Simulation summary

| compound | symmetry | case | method | remark | result |
|---|---|---|---|---|---|
| Si | Fd-3m | interstitial F at the 90° Shockley partial, Burgers vector 1/6⟨112⟩, line along ⟨110⟩, glide plane (111), core structure: glide set, with the double-period reconstruction, one defect per 15.4 Å of line | r²SCAN | - | F nearest-neighbour distance at the dislocation core (q = +1) 1.81 Å; Löwdin charge on F at the dislocation core in charge state +1 -0.42 e; distance of the lowest-energy site from the dislocation core centre, charge state +1 3.0 Å; excess Voronoi volume of its most stable site in the clean dislocation core, for charge state +1 4.5 % |
| the product complex of the gas-phase ligand exchange RhCp(CO)2 + AlH3 → RhH(CO)2 + AlH2Cp | - | singlet | PW6B95-D3(BJ)//ωB97X-D3(BJ) | not checked against measurements | 298 K enthalpy referenced to the isolated reactants -103.1 kJ mol⁻¹ |
| structurally reorganized variant of NH$_2$- and NH-bearing amorphous Si$_3$N$_4$ | - | recoil ejection of H from the surface, kick along the outward normal to the H atom, which has 1 H-N bond to the surface and is outermost, 1.16 nm² cell at 0 K, one trajectory after a recoil of 5.724 eV | r2SCAN molecular dynamics | a learned potential made the glass | height gained by the hydrogen atom after 1.74 fs 0.53 Å; height gained by the hydrogen atom after 4.16 fs 1.03 Å; height gained by the hydrogen atom after 8.98 fs 1.52 Å; height gained by the hydrogen atom after 16.58 fs 2.02 Å; height gained by the hydrogen atom after 24.5 fs 2.53 Å |
| MoOCl4 adsorbed on Mo(110) precovered with 5.3 O per nm² | - | 1.12 nm² cell | RPBE//rev-vdW-DF2 | the same calculation in rev-vdW-DF2 missed its lab check on clean surfaces; the layer rearranges into a higher form than its reference, and a lower one may exist; an adsorbed state may be short-lived; it may split as it lands | ΔE$_{ads}$ (negative for stable adsorption) -2.55 eV; shift in adsorption energy vs. the clean surface (positive if weaker) 1.33 eV |
| 4H-CSi | - | $\mathrm{Cr_{Si}}$ defect, 4H polytype, charge -2, spin 2, on the quasi-cubic site of Si, about C3v symmetry, nucleus: C with 3 Si at 1.83 Å and 1 Cr at 2.05 Å, 2.05 Å from the atom with the most spin | HSE | - | smallest-magnitude principal component of the carbon-13 HFC tensor -12.2 MHz; middle principal component of the carbon-13 HFC tensor (ordered by magnitude) -12.2 MHz; largest-magnitude principal value of the ¹³C hyperfine tensor -12.4 MHz; core contribution to A$_{iso}$(¹³C) 1.43 MHz |
| amorphous InGaZnO$_4$ generated with a cooling rate of 270 K/ps | - | O atom (bonded to 2 Ga and 1 Zn; 3.01 Å from the defect) at an O vacancy holding one H (charge -1; as H on metal; the missing O was bonded to 2 In and 1 Ga; nearest metals Zn at 1.7 Å, In at 2.0 Å, In at 2.5 Å, Zn at 3.0 Å and Ga at 3.5 Å) | r²SCAN | such values missed their lab check; a learned potential made the glass; it may ionize in a larger cell; metals trap two of the electrons, and in HSE06 such forms are almost never as stable as charge +1; the sign means little, as η is near 1 | oxygen-17 quadrupolar coupling C_Q 3.12 MHz; electric field gradient asymmetry parameter 0.96 |
| ScAl | Pm-3m | F migration by the interstitial mechanism, under 1 bar of F2, as if the solution stayed dilute and no compound formed | r2SCAN + harmonic transition-state theory | not checked against measurements; beyond the dilute limit, so only a formal value | log10 permeability in atoms/(m·s) at 100 °C 45.9; log10 permeability in atoms/(m·s) at 400 °C 33.6; log10 permeability in atoms/(m·s) at 800 °C 28.0 |
| amorphous HfO$_2$ film surface carrying 6.7 fluorine atoms per nm² | - | reaction Hf* + 4 F* + 3 CH4(g) → Hf vacancy + HfF(CH3)3(g) + 3 HF(g) at a top Hf atom (originally bonded to 5 F and 1 O), 1.19 nm² cell | rev-vdW-DF2//r2SCAN+rVV10 | r2SCAN+rVV10 missed its lab check on which materials etch; one patch of a glass that a learned potential made; the surface is metastable, as it has a lower form | energy of the overall reaction per atom removed 10.46 eV |
| reaction Ni(CH2CHCH2)Cp(g) + 15/4 Al(CH3)3(g) → NiAl(s) + 11/4 Al(CH3)2Cp(g) + 27/4 H2(g) | - | - | r2SCAN+rVV10//rev-vdW-DF2 | this method missed its lab check, putting depositions too far uphill | reaction energy without zero-point or thermal corrections 1.27 eV; free energy of reaction, ΔG$_r$, at 200 °C and a partial pressure of 1 bar for each gas -1.59 eV; free energy of reaction, ΔG$_r$, at 300 °C and a partial pressure of 1 bar for each gas -1.98 eV; free energy of reaction, ΔG$_r$, at 400 °C and a partial pressure of 1 bar for each gas -2.39 eV |
| Sc-doped wurtzite AlN with Sc on 50% of cation sites | - | (0001) film at -1% biaxial strain, one quasi-random Al24Sc24N48 cell | r2SCAN+rVV10 | not checked against measurements | ε$_{11}$^S (static, ⊥ c) 10.09; static dielectric constant along c at fixed strain 15.85 |
| solid Zr(hmds)(C5H5)Cl2 | - | molecular crystal, space group P-1, 2 formula units per primitive cell, hypothetical packing copied from the Ti analogue | rev-vdW-DF2 | - | ⟨Zr–Cl⟩ 2.412 Å; ⟨Zr–N⟩ 2.042 Å; ⟨Zr–C⟩ 2.528 Å; closest approach of carbon atoms in different molecules 3.24 Å; shortest intermolecular d(Cl···H) 2.79 Å; closest approach of hydrogen atoms in different molecules 2.25 Å |
| the gas-phase dissociative ionization e⁻ + AlH(PH3) → Al(PH3)⁺ + H + 2 e⁻ | - | - | B2GP-PLYP-D3(BJ)//ωB97X-D3(BJ) | not checked against measurements | thermochemical threshold at 0 K 8.21 eV |
| SiMe3(OEt) adsorbed on α-cristobalite SiO2(101) with 4.9 single silanols per nm² | - | coverage 0.61 per nm², intact | ωB97M-V//r2SCAN+rVV10 | the same calculation in r2SCAN+rVV10 missed its lab check | binding energy to the surface (negative if bound) -0.88 eV |
| dissociative electron capture by RuO$_2$(OH)$_2$ in the gas phase giving RuO$_2$(OH) + OH⁻ | - | - | CCSD(T)//ωB97X-D3(BJ) | not checked against measurements; some of this molecule's thresholds have a large triples correction | thermochemical threshold at 0 K 1.06 eV |
| H-adsorbed fcc Rh(110), 1 H atom per simulation cell | - | 123 Å² surface cell | PBEsol + Boltzmann transport | the same calculation in r2SCAN missed its lab check | 1 - p (0 for a specular surface) 0.508; resistivity size-effect coefficient per surface, Δρ × t, thick-film limit, average over current directions 3.05 μΩ cm nm; one surface's contribution to (ρ − ρ$_0$)d in a thick film with current along [1$\bar{1}$0] 2.34 μΩ cm nm; one surface's contribution to (ρ − ρ$_0$)d in a thick film with current along [001] 3.75 μΩ cm nm; defect cross-section for diffuse scattering 3.3 Å²; defect-induced increase in the resistivity-thickness product, scaled to a defect density of 1 nm⁻² 0.20 μΩ cm nm |
| rupture of the Sn–O bond of Sn(OH)$_3$-OSn(OH)$_3$ (a molecular model of SnO$_2$) on attack by acetic acid in water | - | 3 further explicit waters, etchant at 1 mol/L, a path on which the metal first binds the new group | ωB97M-V/C-PCM//B3LYP-D4 | this method missed its lab check; the change with temperature is unreliable; the metal has fewer neighbors than in many solids, so may react far more easily than its film; the metal may hold too few waters; ωB97M-V's barriers on metals are below measured ones; forms with a further bridge, which can be much lower, were left out | base-10 logarithm of the per-bond Eyring rate in s⁻¹ at 80 °C and an etchant concentration of 1 mol L⁻¹ 5.1 |